Calculated properties

| formula | space group | case | theory | remark | result |
|---|---|---|---|---|---|
| amorphous multicomponent oxide with In, Ga and Zn cations in a mole ratio of 1:1:2 | - | O atom (bonded to 2 Ga and 2 Zn at 1.96 to 2.07 Å), defect-free quenched configuration #7 | HSE06 on r2SCAN geometries | such values missed their lab check; a learned potential made the glass | quadrupole coupling C_Q of ¹⁷O 3.49 MHz |
| AbC AcB-stacked ZrSSe on ZrSe2, with ZrSSe ordered Se-Zr-S from the bottom | - | stacking sequence read from the bottom up, capital letters denote anions, lattice-matched by strain | DFT (LDA) | not checked against measurements; rough, as the gap is nearly or fully closed | calculated band gap 0.07 eV |
| bare GaN(10-10) | - | band of the Mo-O stretch of O bonded to Mo (one mode per cell) at the reacting site after the step MoO2Cl2 → MoO2Cl* + Cl*, supercell cross-section 1.0 nm² | DFT (PBEsol) | not checked against measurements; the product may have lower forms; rough, from few k-points | infrared intensity (per cell, summed over both in-plane directions) 27 km/mol |
| 0.781 at.% Pb-substituted Si (Fd-3m, impurity density 3.9×10²⁰ cm⁻³) | - | periodically repeated neutral dopants, lattice constants fixed at the undoped r2SCAN values, no SOC | HSE06 on r2SCAN geometries | not checked against measurements | band velocity relative to the undoped band's (corrected for the array's band folding, conduction band, at the level that one electron per dopant would reach) 1; spectral weight kept by the unfolded band (conduction band, at the level that one electron per dopant would reach) 98 %; share of the band on Pb (conduction band, at the level that one electron per dopant would reach) 1.2 %; share of the band on the replaced atom before doping (conduction band, at the level that one electron per dopant would reach) 0.8 % |
| CdTe (cadmium telluride) | F-43m | V_Te at the Cd core of the 30° Shockley partial dislocation, Burgers vector 1/6⟨112⟩, line along ⟨110⟩, glide plane (111), core structure: glide set, unreconstructed, one defect per 18.5 Å of line | HSE06 on r2SCAN geometries | the same calculation in r2SCAN missed its lab check in Si | binding energy to the dislocation (positive if they attract, Fermi level at mid-gap, charge 0 at the core and +2 in the bulk) -0.06 eV; binding energy to the dislocation (positive if they attract, charge +2) -0.38 eV; binding energy to the dislocation (positive if they attract, charge 0) 0.67 eV |
| Si(001)-(2×1) surface terminated with hydrogen except at the reaction site | - | band of the Ge-Si stretch of SiH3 bonded to Ge (one mode per cell) at the reacting site after the step Si2H6(g) → SiH3* + SiH3* (at neighbouring atoms of two dimers in one row (bare Si and bare Ge)), supercell cross-section 2.4 nm² | r2SCAN+rVV10 | the product may have lower forms | mean length of the stretching bonds 2.373 Å; Cartesian force constant between the bond's two atoms (along the bond) 8.5 eV/Å² |
| zinc-blende Si0.5Ge0.5 | F-43m | vacancy–P defect pair (V_Ge–P_Si), ordered compound, not a random alloy, M_tot(q = 0) = 1 μB, M_tot(q = -1) = 0 μB | DFT (r2SCAN) | the same atoms are lower as another defect; from an extrapolated curve; such values missed their lab check | relaxation energy (charge 0, from the geometry of charge -1) 0.25 eV; Huang Rhys factor (charge 0, from the geometry of charge -1) 21 |
| m-HfO2 | - | Cu–Si defect pair (Cu_i–Si_Hf), charge +1, atom: Si with 5 O at 1.67 to 1.89 Å and 1 Cu at 2.34 Å, part of the defect | DFT (r2SCAN) | - | Bader charge of Si (ground state) 3.11 e |